Calculations on a substitutional carbon impurity at the oxygen site in ceria (CeO<sub>2</sub>) in No. 225 (6.25% C-doped) with WC yield a total spin moment per cell of 2 μB and a maximum atom-resolved spin moment of 0.949 μB.

Calculations on a substitutional magnesium impurity at the tungsten site in tetragonal WO<sub>3</sub> (tungsten trioxide) in No. 113 (on 1 of 8 sublattice sites) with r2SCAN meta-GGA yield a total spin moment per cell of 2 μB and a maximum atom-resolved spin moment of 1.216 μB.

With DFT (PBEsol), we obtain for a neutral hydrogen vacancy defect (site 2 of 2) in monoclinic CsH<sub>4</sub>MnO<sub>2</sub>F<sub>4</sub> in No. 15 (24 atoms per supercell) a total spin moment per cell of 7 μB and a maximum atom-resolved spin moment of 3.627 μB.

Calculations on a substitutional arsenic impurity at the sulfur site (site 1 of 2) in triclinic SnC<sub>2</sub>N<sub>2</sub>S<sub>2</sub> in No. 2 (on 1 of 8 sublattice sites) with rVV10 yield a total spin moment per cell of 1 μB and a maximum atom-resolved spin moment of 0.176 μB.

With r2SCAN meta-GGA, we obtain for a substitutional iridium impurity at the cobalt site (next to 9 Co and 3 Mo) in hexagonal MoCo<sub>5</sub> in No. 189 (on 1 of 30 sublattice sites) (remark: doubtful: two programs disagree under PBEsol) a total spin moment per cell of 39.56 μB.

With DFT (PBEsol), we obtain for a neutral gallium vacancy defect in trigonal GaAl<sub>3</sub>P<sub>3</sub>Sb in No. 156 (32 atoms per supercell) (remark: doubtful: the moment doesn't fit the electron count, so bands are partly filled on this k-mesh) a total spin moment per cell of 0.778 μB and a maximum atom-resolved spin moment of 0.239 μB.

With DFT-LDA, we obtain for a substitutional zirconium impurity at the bismuth site (site 1 of 2) in orthorhombic Ca<sub>2</sub>Bi<sub>2</sub>O<sub>7</sub> in No. 74 (on 1 of 8 sublattice sites) (remark: doubtful) a total spin moment per cell of 0.000 μB and a maximum atom-resolved spin moment of 0.000 μB.

With DFT (PBEsol), we obtain for a substitutional tantalum impurity at the lead site (site 1 of 2) in orthorhombic Pb<sub>3</sub>O<sub>4</sub> (red lead) in No. 55 (on 1 of 12 sublattice sites) (remark: doubtful) a total spin moment per cell of 0.333 μB and a maximum atom-resolved spin moment of 0.059 μB.